DFT results

L12 TaIr<sub>3</sub> [Pm-3m] by MACE-MPA-0 (machine-learned potential) => formation energy -0.7 eV/atom
Mg<sub>2</sub>PdAl [P6<sub>3</sub>/mmc] by hybrid DFT (HSE06) (remark: doubtful: it includes the strain energy of another functional's geometry) => formation energy -0.6 eV/atom
Y<sub>2</sub>SnN [R-3m] by hybrid DFT (HSE06) (remark: doubtful: it includes the strain energy of another functional's geometry) => formation energy -1.3 eV/atom
W<sub>2</sub>MoS<sub>4</sub>Te<sub>2</sub> [Cm] by r2SCAN+D3(BJ) => formation energy -0.7 eV/atom
Pb<sub>2</sub>SSe [I4<sub>1</sub>/amd] by LAK (remark: doubtful: it includes the strain energy of another functional's geometry) => formation energy -0.7 eV/atom
Ba2Y2Ge2O [I4/mmm] by hybrid DFT (HSE06) (remark: doubtful: it includes the strain energy of another functional's geometry) => formation energy -1.5 eV/atom
CuCo<sub>2</sub>Sn<sub>2</sub> [Pmma] by PET-OMat-S (machine-learned potential) => formation energy -0.1 eV/atom
Sr<sub>2</sub>Pt<sub>2</sub>AlGa<sub>3</sub>Si<sub>2</sub> [C2] by SG4 => formation energy -0.7 eV/atom
TiAs [P2<sub>1</sub>3] by r2SCAN+SOC (remark: doubtful: it includes the strain energy of another functional's geometry) => formation energy -0.9 eV/atom [experimental value: TiAs (P63/mmc): formation enthalpy = -35.8 kcal/mol (298 K)]
Ti<sub>2</sub>CrIr [P4/mmm] by hybrid DFT (HSE06) (remark: doubtful: it includes the strain energy of another functional's geometry) => formation energy -0.4 eV/atom
CuNiZn<sub>2</sub>Ge [P2/m] by MACE-MPA-0 (machine-learned potential) => formation energy -0.1 eV/atom
Al2S3 [Cmc21] by DFT (LDA) => formation energy -1.2 eV/atom [experimental value: Al2S3 (P61): formation enthalpy = -1.501 eV/atom (single crystal, 298 K)]